## delta′-Ti2N (I41/amd), neutral N vacancy, 30-atom cell, Ti-rich
LDA results
remark: doubtful: it includes the strain energy of another functional's geometry
formation energy: 0.78 eV

## Hg5SSe4 (R3m)
PET-MAD-S 1.6 (machine-learned potential) results
shear modulus (Hill average): 12.52 GPa
Young's modulus (Hill average): 34.50 GPa
elastic constant C11: 69.17 GPa
elastic constant C12: 37.79 GPa
elastic constant C13: 34.29 GPa
elastic constant C33: 73.68 GPa

## NbMo3CN3 (P3m1), O substituting for N (site 2 of 3), 1 in 12
PBEsol results
lattice constant a: 2.879 Å
lattice constant c: 11.39 Å
mean distance from the doped site to its 6 nearest neighbours: 2.249 Å
change in volume per atom: 0.476 %

## Sn2S3Se (R-3m)
LDA results
bulk modulus: 43 GPa

## C49 HfSi2 (Cmcm), (110) surface, 10.7 Å film
PBE results
density of states within about 0.2 eV of the Fermi level: 0.383 states/eV per atom

## (100) ordered Ga₀.₄Al₀.₆Sb surface (C2, #5), thickness t = 14.6 Å
PW91 results
remark: doubtful: it includes the strain energy of another functional's geometry
surface energy: 0.81 J/m²

## (001) alpha-cristobalite-like CO₂ surface, thickness t = 7.0 Å
PBE results
remark: doubtful: it includes the strain energy of another functional's geometry
surface energy: -0.40 J/m²

## (101̄0) LiMg₂ surface (R32, #155), thickness t = 9.5 Å
LDA results
remark: doubtful: it includes the strain energy of another functional's geometry
surface energy: 0.84 J/m²

## In5AlSb6 (Pmm2)
revPBE results
calculated gap between filled and empty levels: 0.017 eV

## LaMn2Si2 (I4/mmm), (101) surface, 3.7 Å film
PBEsol results
net magnetic moment: 1.20 μB per atom

## CuGaBr₄ (P2/m, #10), 2D form, 1 layer thick
PBE+D3(BJ) results
calculated smallest direct gap: 0.498 eV

## galena (PbS) (Fm3̄m, #225), V_Pb[0] center, Pb-rich environment, 32 atoms per supercell
LDA results
remark: doubtful: it includes the strain energy of another functional's geometry
formation energy: 2.83 eV

## In₂Ga₃As₃Sb₂ (P1, #1)
PBEsol results
calculated gap between filled and empty levels: 0.000 eV

## B₃Al₂P₅ (Cm, #8), Zn_Al center (site 1 of 2), 1-in-6 replacement
PBE results
substitution energy: 0.55 eV

## MnZnCl₄ (C2/m, #12)
rVV10 results
bulk modulus: 27 GPa

## NbWS2Se2 (Cm), sheet, 1 layer
LDA results
remark: doubtful: it includes the strain energy of another functional's geometry
formation energy: -0.85 eV per atom

## AuCu3-type LaTl₃, Hg_Tl center, 1-in-24 replacement
PBEsol results
density of states within about 0.4 eV of the Fermi level: 0.444 states/eV per atom

## (100) PdNiSi₂ surface (Pmn2₁, #31), thickness t = 5.1 Å
PBEsol results
work function: 4.57 eV

## WSeTe (P63mc), sheet, 2 layers
rVV10 results
remark: doubtful
electron affinity: 4.67 eV

## (101) scheelite-type HfGeO₄ surface, thickness t = 8.8 Å
PBE results
calculated smallest direct gap: 3.422 eV

## 1T-PtSSe, 2D form, number of layers: 5
PBE+D3(BJ) results
mean distance to the nearest neighbour: 2.451 Å
height between the outermost atoms: 21.55 Å
mean spacing of the layers: 4.755 Å

## InGa₄As₃Sb₂ (Imm2, #44)
PBE results
formation energy: -0.22 eV per atom

## Ta6CN2 (P312), neutral O interstitial, 27-atom cell, from the pure elements
PBE results
formation energy: -1.22 eV

## SrGa₂ (P6/mmm, #191), Oᵢ[0] center, 24-site supercell
PBEsol+D3(BJ) results
density of states within about 0.4 eV of the Fermi level: 0.418 states/eV per atom

## Al₃PAsSb (P3m1, #156), V_As[0] center, 24-atom cell, chemical potentials of the pure elements
TPSS results
remark: doubtful: it includes the strain energy of another functional's geometry
formation energy: 3.92 eV

## (110) fct PtFe surface, thickness t = 7.6 Å
PBEsol results
calculated band gap: 0.00 eV

## TiTaSi₄ (C2, #5), Mo_Ti center, 1-in-5 replacement
PBEsol results
substitution energy: 1.42 eV

## ordered Hf₀.₅Ti₀.₅O₂ (P2₁, #4), V_Ti[0] center, 24-site supercell
PBEsol results
remark: doubtful: the moment doesn't fit the electron count, so bands are partly filled on this k-mesh
net spin moment of the cell: 2.688 μB
largest spin moment on one atom: 0.795 μB

## Li₂AgSn (Fm3̄m, #225), Pb_Sn center, 1-in-8 replacement
PBEsol results
density of states within about 0.4 eV of the Fermi level: 0.276 states/eV per atom

## Ge₄S₂SeTe (Pm, #6), 2D form, number of layers: 2
rev-vdW-DF2 results
remark: doubtful
ionization potential: 4.24 eV

## InAs, (110) film, about 13 Å thick
HSE06@PBE results
calculated smallest direct gap: 0.901 eV

## Ge₂Si (Pmn2₁, #31), Si_Ge[0] center (next to 4 Ge), 24-site supercell
HSE06@PBE results
calculated widest gap near the Fermi level: 1.169 eV
calculated gap between filled and empty levels: 1.169 eV